First-principles data

crystal & case & theory & remark & net s spin on the atom (in its PAW sphere) [electrons] & net p spin on the atom (in its PAW sphere) [electrons] & net d spin on the atom (in its PAW sphere) [electrons] \\
\hline
InGaZnO4 (amorphous, low density, 4.75 g/cm³) & Zn atom (neighbours O at 1.89, 1.96, 1.96 and 2.07 Å; nearest metal Ga at 2.99 Å; 5.54 Å from the defect) at an O vacancy holding one H (charge 0; as H on metal; the missing O was bonded to 2 In and 1 Zn; nearest metals Zn at 1.7 Å, In at 2.3 Å, In at 2.4 Å, Ga at 3.2 Å and Ga at 3.7 Å) & LAK on r2SCAN geometries & a learned potential made the glass; this form is never the stable one in HSE06 & 0.003 & 0.003 & 0.003 \\